Computed values

compound & space group & system & theory & remark & result \\
\hline
amorphous phase of In-Ga-Zn-O with 5:1:6 cation stoichiometry & - & O atom (bonded to 3 In and 1 Zn; 3.80 Å from the defect) at an O vacancy holding one H (charge +1; as H on metal; the missing O was bonded to 3 In; nearest metals In at 2.1 Å, In at 2.3 Å, In at 2.5 Å, Zn at 3.4 Å and In at 3.5 Å) & HSE06 on r²SCAN geometries & such values missed their lab check; a learned potential made the glass & ¹⁷O C_Q 3.08 MHz \\
polar tetragonal (P4mm) PbTiO₃(001) slab between the (001) faces of two short-circuited gold electrodes & - & TiO₂-terminated film of 17 cation planes between fcc Au electrodes strained to fit it, abrupt single-domain & RPBE on r²SCAN+rVV10 geometries & the same calculation in HSE06 missed its lab check; the electrode is strained by up to 5.7%; sensitive to the k-mesh; a band edge is near the Fermi level in r2SCAN+rVV10, so carriers may spill into the film & φBn at the interface where P points from the electrode into the film 1.01 eV; electron SBH at the interface on the head side of the polarization vector 0.16 eV; p-type Schottky barrier with polarisation pointing away from the interface 0.73 eV; p-type SBH (polarization into the interface) 1.58 eV \\
the reactant complex of the gas-phase abstraction MoCp2Cl2 + SiH3 → MoCp2Cl + SiH3Cl & - & doublet & r²SCAN-D4//ωB97X-D3(BJ) & not checked against measurements & relative enthalpy ΔH at 298 K (isolated reactants taken as zero) -9.9 kJ/mol \\
InP & - & Cd(In)-V(P) associate, charge 0, atom: In with 3 P at 2.61 to 2.67 Å and 1 In at 3.19 Å, 2.1 Å from the defect & r²SCAN ΔSCF & such values missed their lab check, which had only other elements; one k-point can split like atoms by about 0.3 eV & In 3d XPS chemical shift relative to the defect-free host -0.05 eV; initial-state contribution to the In 3d core-level shift relative to the perfect crystal 0.12 eV; final-state relaxation contribution to the In 3d BE shift from the perfect-lattice value -0.17 eV \\
(110)-oriented aluminum with 4.4 × 10¹⁴ oxygen atoms/cm² added to its bare surface & - & recoil ejection of AlO from the surface, whole AlO group kicked away from the surface along its normal, ligands shared with neighbours included, 1 Al-Al, 3 Al-O and 1 O-Al surface bonds, Al 0.94 Å below the topmost atom, 0.90 nm² slab cell at 0 K, single trajectory, 11.85 eV recoil, fragment = kicked atoms and clinging ligands, less whatever has broken away & r²SCAN molecular dynamics & - & magnetic moment within the departing fragment's atomic spheres at 108.25 fs 0.00 Bohr magnetons; magnetic moment within the departing fragment's atomic spheres at 178.38 fs 0.00 Bohr magnetons; magnetic moment within the departing fragment's atomic spheres at 206.05 fs 0.04 Bohr magnetons; magnetic moment within the departing fragment's atomic spheres at 235.59 fs 0.00 Bohr magnetons; magnetic moment within the departing fragment's atomic spheres at 259.22 fs 0.00 Bohr magnetons \\
tin in place of an iridium atom in amorphous Ir₄₅Ta₅₅ & - & sample mean, one value per site & PBEsol on r²SCAN geometries & not checked against measurements; a learned potential made the glass; only 2 sites gave a value & site-substitution energy against elemental bulk Sn and Ir 1.29 eV \\
wurtzite ZnO & P63mc & N on O's site, charge +1, 2 unpaired electrons, no free-carrier scattering, averaged over directions & HSE06 (partly with r²SCAN force constants) + T-matrix and Boltzmann transport & the same calculation in r2SCAN missed its lab check on dopants that give free carriers; the defect's scattering is probably a little low; leaves out scattering by the defect's spin or reorientation; from a small supercell, whose images affect the defect strongly & lattice thermal conductivity κL (300 K, 1e17 defects/cm³) 54.0 W/(m·K); lattice thermal conductivity at room temperature for a defect concentration of 1 × 10¹⁸ cm⁻³ 52.9 W/(m·K); phononic thermal conductivity at room temperature with 1 × 10¹⁹ defects per cubic centimetre 45.3 W/(m·K); kph (300 K, defect conc. 1e20 cm⁻³) 24.8 W/(m·K); κ_lat(300 K) at a defect concentration of 1×10²¹ cm⁻³ 8.09 W/(m·K) \\
abstraction reaction Zn(C₂H₅)₂ + Cl → Zn(CH₃CH)(C₂H₅) + HCl in the gas phase & - & - & collision theory for hard spheres 5 Å across & not checked against measurements; no saddle was found, and the real rate may be far lower; the pair may be trapped as a complex & log10 k∞ at 100 °C (upper limit, k∞ in cm³ molecule⁻¹ s⁻¹) -9.4; log10 k∞ at 200 °C (upper limit, k∞ in cm³ molecule⁻¹ s⁻¹) -9.3; log10 k∞ at 300 °C (upper limit, k∞ in cm³ molecule⁻¹ s⁻¹) -9.3; log10 k∞ at 400 °C (upper limit, k∞ in cm³ molecule⁻¹ s⁻¹) -9.2 \\
reaction Ru(C2H5)Cp(CO)2* → Ru(cyclo[CCHCHCHCH])(C2H5)(CO)2* + H* on Ru(10-15) precovered with 4.1 C2H5 per nm² & - & supercell area of 1.69 nm² & rev-vdW-DF2 & this method missed its lab check on clean surfaces' barriers; the barrier may be far too high, as the path may not begin at the reactant's lowest pose; any barrier to entering the layer is left out & apparent activation barrier, referenced to the gas-phase reactant -1.37 eV \\
SiHCl₂–Cl bond-breaking step SiHCl₃* → SiHCl₂* + Cl* on Si-terminated t-MoSi₂(112) with 8.1 CO nm⁻² preadsorbed & - & supercell area of 1.24 nm² & harmonic transition-state theory on rev-vdW-DF2 & this method missed its lab check on clean surfaces' barriers; the layer has a lower arrangement that the search missed; the barrier may be too high, as the path starts above the reactants' lowest state; the surface itself rearranges; counts from the reactant's rearranged layer; the top may be too high, as its layer is in a higher form than the reactant's; may include a further rebuilding of the surface; a lower path, on which other bonds change too, may exist; may be too fast, as any rise to the separated fragments isn't counted & decadic logarithm of the reactive sticking coefficient at 300 °C in the absence of blocking by the layer -15.0 \\
amorphous Ga-Zn oxide (Ga:Zn = 5:1) & - & O atom (bonded to 3 Ga at 1.84 to 1.89 Å), defect-free, quenched sample 5 & r2SCAN & such values missed their lab check; a learned potential made the glass & ¹⁷O C_Q 4.85 MHz; ηQ 0.02 \\
IrCl3 adsorbed on Ir(111) precovered with 21.3 B per nm² & - & 1.03 nm² cell & rev-vdW-DF2 & the surface itself rearranges; it may split as it lands; the search may have missed a lower arrangement of the layer & nearest-neighbour Ir_ads–B_surf distance 2.00 angstrom; shortest bond from adsorbate Ir to surface Ir 2.82 angstrom; nearest-neighbour Cl_ads–B_surf distance 1.88 angstrom; d_max(Ir-Cl) within the adsorbate 2.74 angstrom \\